We ran r2SCAN+rVV10 on Ba4I5Sn in C2/m, monoclinic and found that its calculated density is 5.15 g/cc, its E_compound − E_competing phases is 95 meV per atom and its cohesive energy Ec is 3.65 eV per atom.
We ran PBE on AsCr2O6 in P42/mnm, tetragonal and found that its calculated density is 5.24 g/cc, its E_compound − E_competing phases is 20 meV per atom, its cohesive energy Ec is 4.96 eV per atom and its Fermi-level density of states is 0.18 per eV per atom.
When AsLi7Te2 in Cmcm, orthorhombic is calculated with r2SCAN+rVV10, the calculated density is 3.29 g/cc, the E_compound − E_competing phases is 34 meV per atom and the cohesive energy Ec is 2.94 eV per atom.
We ran r2SCAN on As9Fe2Y8 in C2/m, monoclinic and found that its calculated density is 5.65 g/cc, its E_compound − E_competing phases is 28 meV per atom, its cohesive energy Ec is 5.10 eV per atom and its Fermi-level density of states is 0.15 per eV per atom.
When Co3O4 in Cmmm, orthorhombic is calculated with r2SCAN+U+rVV10, the calculated density is 5.87 g/cc, the E_compound − E_competing phases is 167 meV per atom and the Fermi-level density of states is 0.20 per eV per atom. Measurements on Co3O4 (cubic, Fd-3m) find a density of 6.07 g/cm³ (298 K).
When ClF2Y in Cmcm, orthorhombic is calculated with r2SCAN, the calculated density is 4.28 g/cc.
We ran PBE on CLa2Mn2Si2 in C2/m, monoclinic and found that its calculated density is 5.94 g/cc, its E_compound − E_competing phases is -42 meV per atom, its cohesive energy Ec is 5.26 eV per atom and its Fermi-level density of states is 0.76 per eV per atom.
When Cl2Mg3Se4Si in Pnma, orthorhombic is calculated with r2SCAN, the calculated density is 3.51 g/cc, the E_compound − E_competing phases is 7 meV per atom and the cohesive energy Ec is 3.65 eV per atom.
When Cl6MoV in Fdd2, orthorhombic is calculated with r2SCAN+U+rVV10, the calculated density is 3.13 g/cc.
When InPtY in Pnma, orthorhombic (spin polarization neglected) is calculated with r2SCAN, the calculated density is 10.13 g/cc, the cohesive energy Ec is 5.17 eV per atom and the Fermi-level density of states is 0.49 per eV per atom.
We ran r2SCAN on CoMnSi2 in P21, monoclinic and found that its calculated density is 6.35 g/cc, its E_compound − E_competing phases is 51 meV per atom, its cohesive energy Ec is 4.69 eV per atom and its Fermi-level density of states is 0.30 per eV per atom.
When CoIr5MgU in P4/mmm, tetragonal is calculated with PBE, the calculated density is 17.44 g/cc, the E_compound − E_competing phases is 54 meV per atom, the cohesive energy Ec is 6.56 eV per atom and the Fermi-level density of states is 0.97 per eV per atom.
We ran r2SCAN+U on LiVO2 in C2/m and found that its calculated density is 4.17 g/cc and its E_compound − E_competing phases is -46 meV per atom. In experiments on LiVO2 (R-3m), the density is 4.4 g/cm³.
We ran r2SCAN on I2O5 in P21/c and found that its calculated density is 5.04 g/cc, its E_compound − E_competing phases is -57 meV per atom and its cohesive energy Ec is 2.61 eV per atom. In experiments on it, the density is 4.98 g/cm³ (298 K).
When KNbO2S in P4mm is calculated with r2SCAN+rVV10, the calculated density is 3.60 g/cc and the cohesive energy Ec is 5.53 eV per atom.
When CaLa2Ru in Pnma, orthorhombic is calculated with r2SCAN, the calculated density is 5.46 g/cc, the cohesive energy Ec is 4.26 eV per atom and the Fermi-level density of states is 0.85 per eV per atom.
We ran r2SCAN on AgCrS2 in R-3m, rhombohedral and found that its calculated density is 4.75 g/cc, its E_compound − E_competing phases is -46 meV per atom and its cohesive energy Ec is 3.81 eV per atom.
When CrFe2InSe6 in C2/m, monoclinic is calculated with r2SCAN, the calculated density is 4.97 g/cc and the cohesive energy Ec is 3.54 eV per atom.
We ran r2SCAN on AuNa2NbO2 in P-6m2, hexagonal and found that its calculated density is 7.45 g/cc, its E_compound − E_competing phases is 88 meV per atom, its cohesive energy Ec is 4.62 eV per atom and its Fermi-level density of states is 0.11 per eV per atom.
When CaSiN2 in I-42d is calculated with r2SCAN, the calculated density is 3.33 g/cc and the cohesive energy Ec is 5.51 eV per atom.
We ran r2SCAN+rVV10 on IrNiPS3 in P21, monoclinic and found that its calculated density is 6.92 g/cc, its E_compound − E_competing phases is 89 meV per atom and its cohesive energy Ec is 4.80 eV per atom.
We ran r2SCAN+U on BiLaNi2O6 in Pc, monoclinic and found that its calculated density is 7.78 g/cc and its E_compound − E_competing phases is 23 meV per atom.
We ran r2SCAN on Cu2Si4O9 in C2 and found that its calculated density is 2.74 g/cc, its E_compound − E_competing phases is 63 meV per atom and its cohesive energy Ec is 5.92 eV per atom.
When TaCr2C2 in Cmcm is calculated with r2SCAN, the calculated density is 9.40 g/cc, the cohesive energy Ec is 6.11 eV per atom and the Fermi-level density of states is 0.614 per eV per atom.
We ran r2SCAN on GdW3C4 in R3m and found that its calculated density is 13.62 g/cc, its E_compound − E_competing phases is 249 meV per atom, its cohesive energy Ec is 7.30 eV per atom and its Fermi-level density of states is 0.37 per eV per atom.
When KCr5S8 in C2/m is calculated with PBE, the calculated density is 3.62 g/cc, the E_compound − E_competing phases is -14 meV per atom and the cohesive energy Ec is 4.11 eV per atom.
We ran r2SCAN+rVV10 on PbSr2 in Pnma, orthorhombic and found that its calculated density is 5.52 g/cc, its E_compound − E_competing phases is -81 meV per atom and its cohesive energy Ec is 3.05 eV per atom.
We ran r2SCAN on As4FeRh in P2/m, monoclinic and found that its calculated density is 7.77 g/cc, its E_compound − E_competing phases is 31 meV per atom, its cohesive energy Ec is 3.93 eV per atom and its Fermi-level density of states is 0.28 per eV per atom.
We ran PBE on Ca3Ag2Al7 in R-3m and found that its calculated density is 3.54 g/cc, its E_compound − E_competing phases is -15 meV per atom, its cohesive energy Ec is 3.22 eV per atom and its Fermi-level density of states is 0.42 per eV per atom.
We ran r2SCAN+rVV10 on wurtzite MnTe in P63mc, hexagonal and found that its calculated density is 4.90 g/cc and its cohesive energy Ec is 3.52 eV per atom. In experiments on MnTe (P63/mmc), the cohesive energy is 585 kJ/mol (heats of formation). In experiments on MnTe (hexagonal, P63/mmc), the density is 6 g/cm³ (298 K).
We ran r2SCAN on As2RhRuSr in I-4m2, tetragonal and found that its calculated density is 7.31 g/cc, its cohesive energy Ec is 4.72 eV per atom and its Fermi-level density of states is 0.358 per eV per atom.
When As2CdNa4 in R-3m, rhombohedral is calculated with r2SCAN+rVV10, the calculated density is 3.02 g/cc, the E_compound − E_competing phases is 34 meV per atom and the cohesive energy Ec is 2.20 eV per atom.